Crystal	Symmetry	Theory	Result
Ga₃AlP₂NAs	Pm	r²SCAN	shear modulus (Hill average) 56.59 GPa; Young's modulus (Hill average) 141.9 GPa; energy of mixing from Ga3AlP3As and Ga3AlN3As in the Pm structure 114.3 meV/atom; Poisson's ratio (Hill average) 0.254; Vickers hardness (empirical estimate) 8.545 GPa; longitudinal speed of sound in a polycrystal 6.263 km/s
Lu2NbVO8	C2	CHGNet 0.3.0+D3(BJ) (machine-learned potential)	shear modulus (Hill average) 41.40 GPa; Young's modulus (Hill average) 113.8 GPa; highest zone-centre vibration of the computed cell 790.1 cm⁻¹; energy of mixing from LuNbO4 and LuVO4 in the C2/c structure -1.592 meV/atom; Poisson's ratio (Hill average) 0.374; longitudinal speed of sound in a polycrystal 5.277 km/s